Simulation summary

We ran r2SCAN on MoFeGe (space group F-43m, no. 216) and found that its closest Fe–Ge contact distance is 2.42 Å and its closest Mo–Fe contact distance is 2.42 Å. We ran r2SCAN+rVV10 on RaCd2P2 (space group P-3m1, no. 164) and found that its closest Cd–P contact distance is 2.67 Å and its closest Ra–P contact distance is 3.33 Å. When CaCo2P2 (space group P-3m1) is calculated with r2SCAN, the calcium 3d density of states at the Fermi energy per eV per calcium atom is 0.29, the cobalt 3d density of states at the Fermi energy per eV per cobalt atom is 1.10 and the phosphorus 3p density of states at the Fermi energy per eV per phosphorus atom is 0.33. We ran r2SCAN+rVV10 shifted to the HSE06 gap on SrCaSeS (space group R3m, no. 160) and found that its direct absorption onset at α = 1 μm⁻¹ is 3.85 eV, its calculated excess of the optical onset over the energy gap is 0.75 eV, its direct absorption onset at α = 10 μm⁻¹ is 3.99 eV, its linear absorption coefficient (direct transitions, 589 nm) is 0.00 per μm and its ideal PCE at 0.5 μm absorber thickness (direct transitions only) is 0.1 %. We ran r2SCAN on BaTe3O7 (space group P21/c, no. 14) and found that its me* along b is 1.3 m₀, its electron effective mass along a direction 4° from [001] is 3.7 m₀ and its conduction-band effective mass 4° off the bc-plane normal is 9.2 m₀. When Sc4SiPTe2 (space group P2/m, no. 10) is calculated with r2SCAN, the scandium 3d density of states at the Fermi energy per eV per scandium atom is 0.56, the silicon 3p density of states at the Fermi energy per eV per silicon atom is 0.073, the phosphorus 3p density of states at the Fermi energy per eV per phosphorus atom is 0.037, the tellurium 5s density of states at the Fermi energy per eV per tellurium atom is 0.001 and the tellurium 5p density of states at the Fermi energy per eV per tellurium atom is 0.062. We ran r2SCAN on Na4LiIO6 (space group C2/m, no. 12) and found that its ⟨V_Bader⟩(Na) is 7.9 Å^3, its ⟨V_Bader⟩(Li) is 3.5 Å^3, its ⟨V_Bader⟩(I) is 8.6 Å^3 and its ⟨V_Bader⟩(O) is 16.0 Å^3. When Ti4CAs2P (space group P-3m1) is calculated with r2SCAN, the mean interband ε″ (800–2500 nm) is 29. We ran r2SCAN on CaNi2SiAs (space group I4mm) and found that its real dielectric function ε1(633 nm) is 0.96 and its ε2 at 633 nm is 8.4. We ran r2SCAN+rVV10 on C11H7ClN4O (space group P-1) and found that its ⟨V_Bader⟩(C) is 8.8 Å^3, its ⟨V_Bader⟩(H) is 5.9 Å^3, its ⟨V_Bader⟩(O) is 17.4 Å^3, its ⟨V_Bader⟩(N) is 16.6 Å^3 and its ⟨V_Bader⟩(Cl) is 28.5 Å^3. We ran r2SCAN on HgCd2 (space group I4/mmm, no. 139) and found that its mean atomic volume is 22.8 Å3/atom. We ran r2SCAN on ScAuGe (space group P63mc, no. 186) and found that its ΔHf is -0.79 eV atom⁻¹. We ran r2SCAN+U on LiMgCoF6 (space group P42nm) and found that its density-of-states mass of conduction electrons is 30 m₀, its effective density of states for electrons at T = 300 K is 4.2e+21 cm⁻³, its splitting between the lowest CB and the next like-spin CB is 0.00 eV, its effective hole mass is 31 m₀, its density-of-states mass md* for holes is 17 m₀ and its VB effective density of states at 300 K is 1.8e+21 cm⁻³. We ran r2SCAN+rVV10 on NiAu2(NH3)2(CN)4 (space group C2/c, no. 15) and found that its density-of-states mass of conduction electrons is 1.2 m₀, its effective density of states for electrons at T = 300 K is 3.4e+19 cm⁻³, its splitting between the lowest CB and the next like-spin CB is 0.44 eV, its effective hole mass is 0.44 m₀, its density-of-states mass md* for holes is 2.2 m₀ and its VB effective density of states at 300 K is 7.9e+19 cm⁻³. When Ba2Cu3Si5 (space group Ibam, no. 72) is calculated with r2SCAN, the EFG Vzz (Ba) is 3.51 ×10²¹ V/m², the (Vxx − Vyy)/Vzz at the Ba site is 0.67, the magnitude of CQ(Ba) is 20.0 MHz and the highest pure quadrupole resonance frequency of barium is 10.7 MHz. When ZrTiCuGa (space group F-43m, no. 216) is calculated with r2SCAN, the ΔHf is -0.33 eV atom⁻¹. We ran r2SCAN on TiTa2B6 (space group P6/mmm, no. 191) and found that its magnitude of CQ(Ta) is 785 MHz, its highest pure quadrupole resonance frequency of tantalum is 168 MHz, its EFG Vzz (B) is -0.09 ×10²¹ V/m², its (Vxx − Vyy)/Vzz at the B site is 0.58, its magnitude of CQ(B) is 0.092 MHz and its highest pure quadrupole resonance frequency of boron is 0.049 MHz. When CoPt12Sn3 (space group P4/mmm, no. 123) is calculated with r2SCAN, the Co spin moment magnitude (with SOC) is 2.42 μB. When LaSnSb3 (space group Pbcm) is calculated with r2SCAN+rVV10, the EFG Vzz (La) is 1.97 ×10²¹ V/m², the (Vxx − Vyy)/Vzz at the La site is 0.98, the magnitude of CQ(La) is 9.81 MHz, the highest pure quadrupole resonance frequency of lanthanum is 1.88 MHz, the EFG Vzz (Sn) is -6.38 ×10²¹ V/m² and the (Vxx − Vyy)/Vzz at the Sn site is 0.72. When BaLaIn2Sn2 (space group P-3m1, no. 164) is calculated with r2SCAN, the EFG Vzz (Sn) is 2.87 ×10²¹ V/m² and the (Vxx − Vyy)/Vzz at the Sn site is 0.00. We ran r2SCAN on C15 YIr2 (space group Fd-3m, no. 227) and found that its yttrium 4d density of states at the Fermi energy per eV per yttrium atom is 0.41 and its iridium 5d density of states at the Fermi energy per eV per iridium atom is 0.51. When AuOF (space group R-3, no. 148) is calculated with r2SCAN, the shear modulus is 12.9 GPa, the elastic modulus (E) is 35.0 GPa, the Poisson's coefficient ν is 0.35, the ρ_calc is 7.20 g/cm^3, the hydrostatic bulk modulus is 35.8 GPa and the universal anisotropy factor AU is 5.5. When Co2Ni5Pt5 (space group C2/m, no. 12) is calculated with r2SCAN, the spontaneous magnetization is 0.77 T and the spin polarization at EF is -66 %. When NdMn2Ge2 (space group I4/mmm, no. 139) is calculated with r2SCAN, the K0 is 83 GPa.